Simulation summary

HSE06 ΔSCF on r2SCAN+rVV10 geometries run on Si(100)-(2×1), with one OH and one H on each dimer, and every OH on the same side of the row, I atom (bonded to Si of the surface; accepting an H bond from O) of reacted HI (split into I (on Si) and H (on Si)), coverage 0.85 per nm² (remark: not checked against measurements; the surface is metastable, as it has a lower form; other products may be lower) finished: I 3d5/2 binding energy minus that of I bonded to H in gaseous HI = -3.29 eV
RPBE on PBEsol geometries run on W (Im-3m), Si_W at a ⟨100⟩-type edge dislocation, Burgers vector ⟨100⟩, line along ⟨011⟩, glide plane (011), one defect per 8.9 Å of line (remark: the same calculation in r2SCAN missed its lab check) finished: defect–dislocation interaction energy, with attraction counted as positive = 2.32 eV
LAK on r2SCAN geometries run on amorphous In-Ga-Zn-O (In:Ga:Zn = 1:4:1), O atom (bonded to 1 In, 2 Ga and 1 Zn; 2.61 Å from the defect) at interstitial H (charge -1; as H on metal; nearest metals Zn at 1.8 Å, In at 1.9 Å, Ga at 2.9 Å, Zn at 2.9 Å and In at 3.1 Å) (remark: such values missed their lab check; a learned potential made the glass; usually not the lowest form at this charge) finished: nuclear quadrupole coupling constant C_Q of ¹⁷O = 1.17 MHz
PBE0-D3(BJ)/SMD//B3LYP-D4 run on the aqueous cleavage of the Si-Si bond of Si(OH)3-Si(OH)3 (a cluster model of silicon) by F⁻, 3 further explicit waters, etchant at 1 mol/L, associative path (remark: this method missed its lab check; in ωB97M-V/SMD it lies below a neighboring minimum, so is no barrier from that side) finished: Gibbs free energy of TS3 (H transfer) relative to the separated reactants at 25 °C = 34.6 kJ/mol
r2SCAN+rVV10//rev-vdW-DF2 run on Si2Cl6 adsorbed on Si-terminated PtSi(011) (axes b < a < c) precovered with 3.8 CH2CHCH2 per nm², 1.58 nm² cell (remark: the same calculation in rev-vdW-DF2 missed its lab check on clean surfaces) finished: E_ads (negative if bound) = -0.66 eV, change in adsorption energy relative to the clean surface (positive = weaker binding) = -0.09 eV
HSE06 ΔSCF on r2SCAN geometries run on amorphous oxide of Ga and Zn in the atomic ratio 2:1, metal atom (of those within 4 Å) whose 1s level changes most at interstitial H (charge +1) (remark: not checked against measurements; a learned potential made the glass; some sites include a lasting rearrangement of the glass) finished: 1σ scatter in ΔEB(Ga 2p) over 19 sites where the atom is Ga = 0.34 eV, 1σ scatter in ΔEB(Zn 2p) over 13 sites where the atom is Zn = 0.34 eV
r²SCAN run on amorphous Ga-Zn oxide (Ga:Zn = 1:2), Ga atom (neighbours O at 1.88, 1.95, 1.97 and 2.05 Å; nearest metal Zn at 2.76 Å; 2.64 Å from the defect) with the most spin in its sphere at an O vacancy holding one H (charge 0; as H on metal; the missing O was bonded to 2 Ga and 1 Zn; nearest metals Zn at 1.6 Å, Ga at 2.0 Å, Ga at 2.6 Å, Ga at 3.2 Å and Zn at 3.2 Å) (remark: not checked against measurements; a learned potential made the glass; it may ionize in a larger cell; this method's Ga and In couplings were 30 to 70% too small in two measured radicals; the isotropic part lacks core polarization; this form is never the stable one in HSE06) finished: isotropic hyperfine coupling a_iso of gallium-69 = 1740 MHz, ⁶⁹Ga hyperfine tensor eigenvalue closest to zero = 1684 MHz, principal ⁶⁹Ga hyperfine coupling constant of intermediate magnitude = 1689 MHz, largest-magnitude principal value of the ⁶⁹Ga hyperfine tensor = 1848 MHz
r2SCAN+rVV10 run on initially bare GaAs(110), after adsorbing 8.9 HBr per nm², removal of one surface atom as GaBr3(g), 1.35 nm² cell (remark: not checked against measurements; a rebuilt layer, which a real surface needn't reach; an upper bound) finished: removal energy at the easiest site found, with any ligands taken from the surface = 1.15 eV
r2SCAN-D4/SMD//B3LYP-D4 run on aqueous-phase scission of the zinc–tellurium bond in Zn(OH)(H2O)2-TeH (a molecular model for ZnTe) by the OH⁻ ion, 3 further explicit waters, etchant at 1 mol/L, hydrolysis (remark: this method missed its lab check; includes the metal's uptake of water; the metal may hold too few waters) finished: Gibbs free energy of association of the separated reactants into the reactant complex at 25 °C = -36.6 kJ/mol, activation free energy with respect to the isolated reactants at 25 °C (Zn–O formation with Zn–Te scission) = 6.6 kJ/mol, relative free energy of the product complex (PC) at 25 °C, with the sum of the isolated reactants set to zero = -2.2 kJ/mol
ωB97M-V/C-PCM//B3LYP-D4 run on the aqueous cleavage of the Ta-O bond of TaO(OH)2-OTaO(OH)2 (a cluster model of Ta2O5) by NH2OH (by its O), 3 further explicit waters, etchant at 1 mol/L, a path on which the metal first binds the new group (remark: this method missed its lab check; includes the metal's uptake of water; the metal may hold too few waters; forms with a further bridge, which can be much lower, were left out) finished: Gibbs free energy of association of the separated reactants into the reactant complex at 25 °C = -115.3 kJ/mol, free energy of TS1 (Ta–O formation with H transfer) relative to the isolated reactants at 25 °C = -110.9 kJ/mol, ΔG for forming the first intermediate, with the bond unbroken and a new non-water ligand on the metal, from the separate reactants at 25 °C = -163.3 kJ/mol, relative Gibbs energy of TS2 (hydrogen transfer, 25 °C, separated reactants as zero) = -121.9 kJ/mol, G(INT2) − G(separated reactants) at 25 °C (bond intact, new non-aqua ligand on the metal) = -124.2 kJ/mol, Gibbs free energy of TS3 (Ta-O bond cleavage) relative to the separated reactants at 25 °C = -88.8 kJ/mol
r2SCAN+rVV10 with HSE06 band edges run on rhombohedral Bi2Se3 (R-3m), vanadium at the bismuth position (remark: this method missed its lab check) finished: lowest value of q among the stable charge states = -1 e
rev-vdW-DF2 with HSE06 band edges run on AlGa3P4 (P-43m), gadolinium at the gallium position (GdGa), an ordered alloy, with the pure elements as reservoirs (remark: not converged with the cell's size; the guest's 4f shell is frozen; not checked against measurements) finished: ΔHf (EF = E_VBM + Eg/2) = 0.21 eV, defect charge state q (EF at midgap) = 0.00 e
HSE06 on r2SCAN geometries run on F-43m AlP with [Cd_Al] = 1.5×10²¹ cm⁻³ (6.25% of Al sites), periodic array of neutral dopants, at the undoped r2SCAN lattice, no spin-orbit coupling (remark: not checked against measurements) finished: distance of EF below the VB edge (undoped host, equal number of holes, jellium countercharge) = 0.219 eV
r2SCAN on r2SCAN+rVV10 geometries run on substrate-free ZrO2 film 6 cation layers thick, cut parallel to the (101) plane of the tetragonal P42/nmc crystal, indexed on a 3.6 × 3.6 × 5.2 Å cell, with 2 H2O taken up on each face, doped with 1 Sr for Zr and 1 O vacancy per 45 Å² cell, dopants in the middle layers (remark: not checked against measurements; includes a rearrangement of a face) finished: solution energy relative to rock-salt SrO and monoclinic ZrO2 = 0.487 eV per Sr
DD-r2SCAN run on cubic O3Y2 (Ia-3), zinc at the yttrium position (ZnY), on the Y site with 6 O neighbours at a mean 2.28 Å, net spin 2 μB at charge +1 and 1 μB at charge 0 (remark: the same atoms are lower as another defect; such values missed their lab check) finished: lattice relaxation energy in charge state +1, starting from the relaxed structure of charge state 0 = 1.20 eV, S (q = +1, from the q = 0 geometry) = 33, effective phonon energy at charge +1, +1/0 configuration coordinate = 31 meV, lattice relaxation energy in charge state 0, starting from the relaxed structure of charge state +1 = 1.35 eV, S (q = 0, from the q = +1 geometry) = 36, effective phonon energy at charge 0, +1/0 configuration coordinate = 33 meV
r2SCAN ΔSCF on r2SCAN+rVV10 geometries run on Ir(111), with a quarter layer of O in fcc hollows (2×2), C atom (bonded to 3 H and N; C-N 1.45 Å; one of 4 alike) of intact adsorbed ZrCp(NMe2)3, coverage 0.98 per nm² (remark: not checked against measurements) finished: initial-state part of the C 1s shift (relative to C bonded to 3 H and N in gaseous ZrCp(NMe2)3, after adding the adsorbate-free surface's work function) = 1.46 eV
ωB97M-V with measured sublimation enthalpies and rev-vdW-DF2's formation energy of the solid run on reaction 2 Ni(iPr-dad)2(g) + 3/2 [Al(N(CH3)2)3]2(g) → Ni2Al3(s) + 9 CH3NCH2(g) + 8 CH3CCH(g) + 8 HCN(g) + 33/2 H2(g), iPr-dad: 1,4-diisopropyl-1,4-diazabutadiene (remark: this method missed its lab check) finished: ΔH_rxn(298 K) = 39.78 eV
binary-encounter-Bethe (BEB) theory on G0W0 levels//ωB97X-D3(BJ) run on gaseous RuHCl3, name: trichlorohydridoruthenium (remark: not checked against measurements; a ground state's spin is unsure) finished: total cross section for ionization by electron impact at 10 eV = 0.0387 Å², total cross section for ionization by electron impact at 12 eV = 0.453 Å², total cross section for ionization by electron impact at 15 eV = 2.37 Å², total cross section for ionization by electron impact at 20 eV = 6.36 Å², total cross section for ionization by electron impact at 30 eV = 11.4 Å², total cross section for ionization by electron impact at 50 eV = 15.3 Å²
ωB97M-V/SMD//B3LYP-D4 run on aqueous Cd(OH)(H2O)2-SeH, before any attack on the bond shown by the dash finished: Wiberg bond index of the Cd–Se bond to the leaving group = 0.45, net atomic charge of the cadmium centre from intrinsic atomic orbitals = 1.43 e, partial charge on the leaving selenium from intrinsic atomic orbital analysis = -0.75 e, HOMO energy = -8.669 eV, ε_LUMO (orbital may be diffuse) = 0.510 eV
r2SCAN-D4//ωB97X-D3(BJ) run on Cl atom loss from gaseous YCl3(thf) upon electron attachment to leave YCl2(thf)⁻ as weakly associated fragments, thf: tetrahydrofuran (remark: not checked against measurements) finished: thermochemical threshold at 0 K = 5.42 eV
r²SCAN run on amorphous oxide of In and Ga in the atomic ratio 1:5, O atom (bonded to 1 In and 2 Ga; to 2 Ga without the defect; 3.09 Å from the defect) at interstitial H (charge -1; as a hydroxyl; nearest metals Ga at 2.4 Å, In at 2.6 Å, Ga at 2.6 Å, Ga at 2.9 Å and In at 3.2 Å) (remark: such values missed their lab check; a learned potential made the glass; metals trap two of the electrons, and in HSE06 such forms are almost never as stable as charge +1; includes a lasting rearrangement of the glass) finished: nuclear quadrupole coupling constant C_Q of ¹⁷O = 5.31 MHz, EFG tensor asymmetry = 0.69
r²SCAN run on Pt at the coincidence interface between Ru(0001) and β-Si3N4(0001), substituting for Ru 1.2 Å from the interface plane, one solute atom per 1.58 nm², matched at 25:3 surface cells, rotated by 30°, Si3N4 strained by 2.6% and 2.6% (remark: not checked against measurements; an idealized interface, with no sites tried inside the Si3N4) finished: segregation energy relative to a substitutional site in bulk Ru (negative = favorable segregation) = -0.75 eV
DD-r2SCAN run on SeZn, chlorine at the selenium position complexed with nitrogen at the selenium position (ClSe–NSe), in its lowest form at each charge (remark: not checked against measurements) finished: lowest eigenvalue of the elastic dipole tensor in charge state 0 (positive for lattice expansion) = -11.5 eV, median of the three elastic dipole tensor eigenvalues for the defect with charge 0 (positive when the crystal tends to expand) = -11.2 eV, highest principal component of the elastic dipole tensor, P_max (charge state 0, positive for expansion of the host) = -7.9 eV
r2SCAN + Kubo-Greenwood on PBEsol geometries run on Cu (Fm-3m), Pd randomly substituted for Cu, 25.0 per 100 lattice sites, atoms at rest, averaged over directions finished: residual electrical resistivity = 12.4 μΩ-cm, ρ_res/c (c = defect concentration) = 0.50 μΩ cm per % of sites